DFT results

| formula | case | functional | remark | result |
|---|---|---|---|---|
| the gas-phase ion-pair formation e⁻ + IrClBr3 → IrClBr2⁺ + Br⁻ + e⁻ | - | B2GP-PLYP-D3(BJ)//ωB97X-D3(BJ) | not checked against measurements; a ground state's spin is unsure | thermochemical reaction threshold ΔE(0 K) 7.81 eV |
| otherwise clean Si(001)-(2×1) with one Sb substituent in the nearest equivalent top site unbonded to the site | reaction Cl* + H* → HCl(g) (recombinative desorption) at the two atoms of one dimer (Si-Cl and Si-H), 2.36 nm² cell | transition-state theory on RPBE//r²SCAN+rVV10 | r2SCAN+rVV10 missed its lab check on barriers; the products lie above the transition state; the saddle may be that of another motion | base-10 logarithm of the barrier-crossing rate constant in s⁻¹ at 400 °C -3.5; base-10 logarithm of the barrier-crossing rate constant in s⁻¹ at 600 °C 0.7; base-10 logarithm of the barrier-crossing rate constant in s⁻¹ at 800 °C 3.3; base-10 logarithm of the barrier-crossing rate constant in s⁻¹ at 1000 °C 5.1 |
| gas-phase reaction Mo(NEtMe)6 + H2O → Mo(NEtMe)5(OH) + HNEtMe | - | ωB97M(2)//PBE0-D3(BJ) | not checked against measurements | ΔrH(298 K) -29.9 kJ/mol |
| the gas-phase reaction Fe(acac)2 + H2O → Fe(OH)(acac) + Hacac | acac: acetylacetonato | ωB97M-V | not checked against measurements; the saddle lies below the separated products; the barrier from the reactants' complex may be much higher | ΔH‡ (298 K), one step, relative to separated reactants 20.5 kJ/mol; GTS − ΣG(separated reactants) at 298 K and 1 bar, one step 59 kJ/mol; GTS − ΣG(separated reactants) at 500 K and 1 bar, one step 87 kJ/mol; GTS − ΣG(separated reactants) at 700 K and 1 bar, one step 115 kJ/mol; ΔS_act at 298 K, 1 bar (one step, reactants at infinite separation) -129 J/(mol K) |